Simulation summary

| Crystal | Space group | Case | Functional | Remark | Result |
|---|---|---|---|---|---|
| monoclinic HfO2 | P21/c | Al on Hf's site next to La on Hf's site, charge -1, spin 1/2, about C1 symmetry, nucleus: O with 1 Al at 1.87 Å, 1 O at 2.11 Å, 1 Hf at 2.13 Å and 1 La at 2.47 Å, with the most spin | DD-PBE0 on HSE06 geometries | this charge is never the stable one | isotropic ¹⁷O hyperfine constant A_iso -66.2 MHz; anisotropic ¹⁷O hyperfine coupling constant b (A∥ = a + 2b) -77.8 MHz; ¹⁷O quadrupole coupling constant -7.34 MHz; net unpaired spin inside the atomic Voronoi polyhedron 0.479 electrons |
| beta-Ga2O3 | C2/m, no. 12 | Ca_Ga-V_O, charge 0, spin 1/2, on the O site with 3 Ga at a mean 1.91 Å and the Ga site with 6 O at a mean 2.00 Å, about C1 symmetry, nucleus: O with 3 Ga at 1.86 to 1.92 Å, 3.5 Å from the atom with the most spin | HSE06 hybrid DFT | this charge is never the stable one | isotropic ¹⁷O hyperfine constant A_iso -17.2 MHz; anisotropic ¹⁷O hyperfine coupling constant b (A∥ = a + 2b) -2.05 MHz; ¹⁷O quadrupole coupling constant 7.05 MHz; η_Q 0.22; net unpaired spin inside the atomic Voronoi polyhedron 0.020 electrons; integrated s spin density inside the atomic PAW sphere 0.002 electrons |
| low quartz (SiO2) | - | K_i center, charge 0, spin 1/2, about C1 symmetry, nucleus: O with 2 Si at 1.60 to 1.75 Å and 1 K at 2.76 Å, 1.75 Å from the atom with the most spin | DD-PBE0 on HSE06 geometries | this charge is never the stable one | isotropic ¹⁷O hyperfine constant A_iso -120 MHz; anisotropic ¹⁷O hyperfine coupling constant b (A∥ = a + 2b) -19.3 MHz; ¹⁷O quadrupole coupling constant -4.10 MHz; net unpaired spin inside the atomic Voronoi polyhedron 0.132 electrons |
| monoclinic ZrO2 | - | Nb_Zr-F_i, charge -2, spin 1, about C1 symmetry, nucleus: O with 3 Zr at 2.14 to 2.22 Å and 1 Nb at 2.22 Å, 2.22 Å from the atom with the most spin | HSE06 hybrid DFT | - | isotropic ¹⁷O hyperfine constant A_iso 1.68 MHz; anisotropic ¹⁷O hyperfine coupling constant b (A∥ = a + 2b) 1.46 MHz; ¹⁷O quadrupole coupling constant -0.78 MHz; η_Q 0.55; net unpaired spin inside the atomic Voronoi polyhedron 0.058 electrons; PAW-sphere p spin population of the atom 0.010 electrons |